Ca-Sn co-doped wurtzite GaN with 12.5% Ca and 12.5% Sn on the cation sites, zero external stress, random alloy modelled by one Ga36Ca6Sn6N48 SQS by HSE06 (remark: the same calculation in r2SCAN+rVV10 missed its lab check) → high-frequency dielectric constant perpendicular to the c axis 5.38, optical dielectric constant along the c-axis 5.50
wurtzite GaN with Mg on 16.7% of the cation sites and Zr on 16.7% of the cation sites, stress-free, one quasi-random Ga32Mg8Zr8N48 cell by LDA (remark: the same calculation in r2SCAN+rVV10 missed its lab check) → high-frequency dielectric constant perpendicular to the c axis 6.17, optical dielectric constant along the c-axis 6.36
hexagonal wurtzite Zn0.67Mg0.33O with 4.17% anion-site S doping, zero external stress, random alloy modelled by one Zn32Mg16O46S2 SQS by LDA (remark: the same calculation in r2SCAN+rVV10 missed its lab check) → high-frequency dielectric constant perpendicular to the c axis 4.12, optical dielectric constant along the c-axis 4.22
wurtzite AlN with B on 4.17% of the cation sites, (0001) film at -1% biaxial strain, one quasi-random Al46B2N48 cell by PBEsol (remark: the same calculation in r2SCAN+rVV10 missed its lab check) → high-frequency dielectric constant perpendicular to the c axis 4.55, optical dielectric constant along the c-axis 4.80
Ca-Hf co-doped wurtzite AlN with 8.33% Ca and 8.33% Hf on the cation sites, (0001) film, +2% epitaxial strain, one Al40Ca4Hf4N48 SQS supercell by r²SCAN (remark: the same calculation in r2SCAN+rVV10 missed its lab check) → high-frequency dielectric constant perpendicular to the c axis 4.62, optical dielectric constant along the c-axis 4.83
wurtzite-structure ZnO with 8.33% of its cation sites occupied by Ca, (0001) film, +3% epitaxial strain, one Zn44Ca4O48 SQS supercell by r²SCAN (remark: the same calculation in r2SCAN+rVV10 missed its lab check) → high-frequency dielectric constant perpendicular to the c axis 4.23, optical dielectric constant along the c-axis 4.20
Si-doped wurtzite Al0.67Sc0.33N with Si on 6.25% of cation sites and charge-compensating vacancies on 2.08% of cation sites, zero external stress, random alloy modelled by one Al28Sc16Si3N48 SQS by LDA (remark: the same calculation in r2SCAN+rVV10 missed its lab check) → high-frequency dielectric constant perpendicular to the c axis 5.39, optical dielectric constant along the c-axis 5.67
wurtzite-structure ZnO with 8.33% of its cation sites occupied by Be, (0001) film, 0% epitaxial strain, one Zn44Be4O48 SQS supercell by r²SCAN (remark: the same calculation in r2SCAN+rVV10 missed its lab check) → high-frequency dielectric constant perpendicular to the c axis 4.14, optical dielectric constant along the c-axis 4.21
Ca-Sn co-doped wurtzite GaN with 25% Ca and 25% Sn on the cation sites, zero external stress, random alloy modelled by one Ga24Ca12Sn12N48 SQS by r²SCAN (remark: the same calculation in r2SCAN+rVV10 missed its lab check; the gap is narrow, which makes responses unsure) → high-frequency dielectric constant perpendicular to the c axis 6.28, optical dielectric constant along the c-axis 6.52
wurtzite-structure GaN with 33.3% of its cation sites occupied by Sc, (0001) film, +2% epitaxial strain, one Ga32Sc16N48 SQS supercell by LDA (remark: the same calculation in r2SCAN+rVV10 missed its lab check) → high-frequency dielectric constant perpendicular to the c axis 6.26, optical dielectric constant along the c-axis 6.46
Ca-Ti co-doped wurtzite Al0.67Sc0.33N with 4.17% Ca and 4.17% Ti on the cation sites, zero external stress, random alloy modelled by one Al28Sc16Ti2Ca2N48 SQS by HSE06 (remark: the same calculation in r2SCAN+rVV10 missed its lab check) → high-frequency dielectric constant perpendicular to the c axis 4.90, optical dielectric constant along the c-axis 5.15
Li-Hf co-doped wurtzite AlN with 8.33% Li and 16.7% Hf on the cation sites, zero external stress, random alloy modelled by one Al36Hf8Li4N48 SQS by PBEsol (remark: the same calculation in r2SCAN+rVV10 missed its lab check) → high-frequency dielectric constant perpendicular to the c axis 5.20, optical dielectric constant along the c-axis 5.49
wurtzite-structure GaN with 33.3% of its cation sites occupied by Gd, (0001) film, +1% epitaxial strain, one Ga32Gd16N48 SQS supercell by PBEsol (remark: the same calculation in r2SCAN+rVV10 missed its lab check) → high-frequency dielectric constant perpendicular to the c axis 6.89, optical dielectric constant along the c-axis 6.93
wurtzite AlN with Mg on 12.5% of the cation sites and Zr on 12.5% of the cation sites, with the dopants filling whole columns along c, stress-free, Al36Mg6Zr6N48 cell by r²SCAN (remark: the same calculation in r2SCAN+rVV10 missed its lab check) → high-frequency dielectric constant perpendicular to the c axis 4.68, optical dielectric constant along the c-axis 4.87